With DFT-r2SCAN, we obtain for an O atom (bonded to 1 Ga and 2 Zn; 1.76 Å from the defect) at interstitial H (charge -1; as a hydroxyl; nearest metals Zn at 2.2 Å, In at 2.6 Å, Ga at 2.6 Å, In at 2.7 Å and In at 2.8 Å) in amorphous InGaZnO4 (cooled at 3 K/ps) (remark: such values missed their lab check; a learned potential made the glass; metals trap two of the electrons, and in HSE06 such forms are almost never as stable as charge +1; includes a lasting rearrangement of the glass) a ¹⁷O QCC (C_Q) of 4.92 MHz and a quadrupole asymmetry parameter η of 0.28.